Calculated properties

AcBeThN3 in #11; r²SCAN; EFG tensor eigenvalue Vzz for Be: -0.76 ×10²¹ V/m²; asymmetry parameter η of the Be EFG tensor: 0.18; magnitude of the Be quadrupole coupling constant: 0.975 MHz; highest-frequency Be NQR line: 0.490 MHz; EFG tensor eigenvalue Vzz for Ac: -28.4 ×10²¹ V/m²; asymmetry parameter η of the Ac EFG tensor: 0.18
Y6BiO12 in #148; r²SCAN; EFG tensor eigenvalue Vzz for Y: -6.94 ×10²¹ V/m²; asymmetry parameter η of the Y EFG tensor: 0.51; EFG tensor eigenvalue Vzz for Bi: 20.4 ×10²¹ V/m²; asymmetry parameter η of the Bi EFG tensor: 0.33; magnitude of the Bi quadrupole coupling constant: 208 MHz; highest-frequency Bi NQR line: 34.4 MHz
YFe4Si6 in #121; r²SCAN; EFG tensor eigenvalue Vzz for Y: 11.3 ×10²¹ V/m²; asymmetry parameter η of the Y EFG tensor: 0.11; EFG tensor eigenvalue Vzz for Fe: 4.49 ×10²¹ V/m²; asymmetry parameter η of the Fe EFG tensor: 0.46
La2GeP in #63; r²SCAN+rVV10; EFG tensor eigenvalue Vzz for Ge: -13.8 ×10²¹ V/m²; asymmetry parameter η of the Ge EFG tensor: 0.24; magnitude of the Ge quadrupole coupling constant: 65.5 MHz; highest-frequency Ge NQR line: 10.9 MHz; EFG tensor eigenvalue Vzz for P: -1.12 ×10²¹ V/m²; asymmetry parameter η of the P EFG tensor: 0.11
HfTiNbAu in #99; r²SCAN; EFG tensor eigenvalue Vzz for Hf: 8.31 ×10²¹ V/m²; asymmetry parameter η of the Hf EFG tensor: 0.00; magnitude of the Hf quadrupole coupling constant: 677 MHz; highest-frequency Hf NQR line: 145 MHz; EFG tensor eigenvalue Vzz for Ti: 1.89 ×10²¹ V/m²; asymmetry parameter η of the Ti EFG tensor: 0.00
Bi5Ge2O12 in #12; r²SCAN; EFG tensor eigenvalue Vzz for Ge: -7.90 ×10²¹ V/m²; asymmetry parameter η of the Ge EFG tensor: 0.54; magnitude of the Ge quadrupole coupling constant: 37.4 MHz; highest-frequency Ge NQR line: 6.09 MHz
Ba3Ge4Si2 in #12; r²SCAN; EFG tensor eigenvalue Vzz for Si: 1.77 ×10²¹ V/m²; asymmetry parameter η of the Si EFG tensor: 0.69
BaAu2InGe in #129; r²SCAN; EFG tensor eigenvalue Vzz for Ba: 3.62 ×10²¹ V/m²; asymmetry parameter η of the Ba EFG tensor: 0.00; magnitude of the Ba quadrupole coupling constant: 20.6 MHz; highest-frequency Ba NQR line: 10.3 MHz; EFG tensor eigenvalue Vzz for In: -2.59 ×10²¹ V/m²; asymmetry parameter η of the In EFG tensor: 0.00
LaTaVGe2 in #119; r²SCAN; EFG tensor eigenvalue Vzz for La: -9.69 ×10²¹ V/m²; asymmetry parameter η of the La EFG tensor: 0.01; magnitude of the La quadrupole coupling constant: 48.2 MHz; highest-frequency La NQR line: 10.3 MHz; EFG tensor eigenvalue Vzz for Ta: 3.49 ×10²¹ V/m²; asymmetry parameter η of the Ta EFG tensor: 0.21
Cs3WH7 in #42; r²SCAN; EFG tensor eigenvalue Vzz for W: 19.0 ×10²¹ V/m²; asymmetry parameter η of the W EFG tensor: 0.10
Mg3MnN3 in #194; r²SCAN; EFG tensor eigenvalue Vzz for Mg: 2.79 ×10²¹ V/m²; asymmetry parameter η of the Mg EFG tensor: 0.52; magnitude of the Mg quadrupole coupling constant: 13.4 MHz; highest-frequency Mg NQR line: 3.84 MHz; EFG tensor eigenvalue Vzz for Mn: -2.96 ×10²¹ V/m²; asymmetry parameter η of the Mn EFG tensor: 0.00
C12H18CuN4O4 in #4; r²SCAN+rVV10; EFG tensor eigenvalue Vzz for Cu: -11.1 ×10²¹ V/m²; asymmetry parameter η of the Cu EFG tensor: 0.21; magnitude of the Cu quadrupole coupling constant: 59.0 MHz; highest-frequency Cu NQR line: 29.7 MHz
SrRh4P2 in #136; r²SCAN; EFG tensor eigenvalue Vzz for Sr: -5.92 ×10²¹ V/m²; asymmetry parameter η of the Sr EFG tensor: 0.35; magnitude of the Sr quadrupole coupling constant: 43.7 MHz; highest-frequency Sr NQR line: 7.20 MHz; EFG tensor eigenvalue Vzz for Rh: -6.18 ×10²¹ V/m²; asymmetry parameter η of the Rh EFG tensor: 0.63
YTi5 in #189; r²SCAN; EFG tensor eigenvalue Vzz for Y: 3.93 ×10²¹ V/m²; asymmetry parameter η of the Y EFG tensor: 0.23
Mg5Te4S in #119; r²SCAN+rVV10; EFG tensor eigenvalue Vzz for S: -4.48 ×10²¹ V/m²; asymmetry parameter η of the S EFG tensor: 0.00; magnitude of the S quadrupole coupling constant: 7.51 MHz; highest-frequency S NQR line: 3.76 MHz
ZnFeVO4 in #12; r²SCAN+U; EFG tensor eigenvalue Vzz for Zn: -0.60 ×10²¹ V/m²; asymmetry parameter η of the Zn EFG tensor: 0.07; magnitude of the Zn quadrupole coupling constant: 1.76 MHz; highest-frequency Zn NQR line: 0.528 MHz; EFG tensor eigenvalue Vzz for Fe: -1.93 ×10²¹ V/m²; asymmetry parameter η of the Fe EFG tensor: 0.46